Calculated properties

At the PBEsol level, a neutral sulfur vacancy defect (site 3 of 6) in MgCdZn4S6 (magnesium cadmium zinc sulfide) [P3m1, #156] (pure-element reservoirs, 36-atom supercell) shows an E_form of 3.8 eV.

At the r2SCAN level, the intermetallic Sr3Au2Sn(101) surface [P4/mmm, #123] (10.8 Å thick film) shows an E_surf of 0.8 J/m².

According to r2SCAN, the intermetallic MgTa4Rh5(110) surface [P4/mmm, #123] (8.2 Å thick film) has an electron work function of 4.5 eV.

At the AM05 level, a neutral carbon interstitial in Hf4ZrCN4 [I4mm, #107] (pure-element reservoirs, 50-atom supercell) (remark: doubtful: it includes the strain energy of another functional's geometry) shows an E_form of 4.1 eV.

According to PBEsol, intermetallic TiWCo3Al3 [P-4m2, #115] has an average DOS within approximately ±0.4 eV of the Fermi level of 1.015 states/eV per atom, a spin polarisation near the Fermi level of 0.57 % and a largest atomic spin magnetic moment of 0.150 μ_B.

At the PET-OMat-S (machine-learned potential) level, Ni3Ge4 [C2/m] shows a formation energy of -0.3 eV/atom.

At the r2SCAN+D3(BJ)-ATM level, tin incorporated on the titanium sublattice (site 1 of 2) in HfTi2VN4 (hafnium titanium vanadium nitride) [P4mm, #99] (1 of 8 replaced) (remark: doubtful: the cells may be in different spin or electronic states, so their differences needn't come from the stated change) shows an average DOS within approximately ±0.4 eV of the Fermi level of 0.418 states/eV per atom.

According to LDA, the (001) surface of Zr5S2 [C2/c] (15.9 Å film) has an average DOS within approximately ±0.2 eV of the Fermi level of 0.847 states/eV per atom.

At the r2SCAN+rVV10 level, scandium incorporated on the lanthanum sublattice (8-fold site) in X1-La2SiO5 (1 of 8 replaced) shows a substitutional energy of 1.5 eV.

According to optB88-vdW, the Ni3Sn-type Ni3In(0001) surface (4.2 Å thick film) has a magnetic moment of 0.3 Bohr magnetons per atom.

According to PBEsol, Sn4S6SeTe [R3m, #160] has a cell volume per atom of 25 Å3/atom.

At the HSE06 level, the intermetallic PtGaAl4(110) surface [I4_1/amd, #141] (4.2 Å thick film) (remark: doubtful: it includes the strain energy of another functional's geometry) shows an E_surf of 1.3 J/m².

At the PBEsol level, the (10-10) surface of TlNO2 [P3121] (6.4 Å film) shows an E_vac − E_CBM of 3.6 eV.

At the r2SCAN level, LaCoC2 [P41] shows a unit cell dimension a of 3.864 Å and a cell parameter along the c axis of 14.46 Å.

At the r2SCAN level, a neutral oxygen vacancy defect (site 3 of 4) in Na4TiO4 (sodium titanium oxide) [P-1, #2] (pure-element reservoirs, 36-atom supercell) shows an E_form of 6.1 eV.

According to LDA, yttrium incorporated on the titanium sublattice in TiS3 (titanium sulfide) [P2_1/m, #11] (1 of 8 replaced) (remark: doubtful: it includes the strain energy of another functional's geometry) has a substitutional energy of -0.2 eV.

At the r2SCAN level, Sc4BBr3Cl2 [C2/m, #12] shows a shortest interatomic contact of 2.289 Å.

According to PBEsol, intermetallic MoCoNi [P3m1, #156] has a unit cell dimension a of 2.602 Å, a cell parameter along the c axis of 6.211 Å, a density ρ of 9.737 g cm⁻³, a nearest-neighbor distance averaged over all atoms of 2.509 Å and a shortest interatomic contact of 2.481 Å.

According to r2SCAN, cubic Lu2Ge2O7 has a formation energy of -2.9 eV/atom.

According to r2SCAN, a neutral magnesium vacancy defect (next to 1 Ga, 3 Mg and 12 Zn) in intermetallic Mg3Zn8Ga [Cm, #8] (pure-element reservoirs, 36-atom supercell) has an E_form of 0.9 eV.

According to r2SCAN, the Zr4InSiC2(11-20) surface [P-6m2, #187] (8.3 Å thick film) has an E_surf of 2.0 J/m².

According to PBEsol, the intermetallic NbSn2(101) surface [I4/mcm, #140] (4.3 Å thick film) has an E_surf of 1.1 J/m².

At the r2SCAN level, Cd2HgTe3 (cadmium mercury telluride) [Cmc2_1, #36] shows a cell volume per atom of 35 Å3/atom.

At the PBEsol level, V3W2Mo3 [Immm] shows an average DOS within approximately ±0.2 eV of the Fermi level of 0.536 states/eV per atom.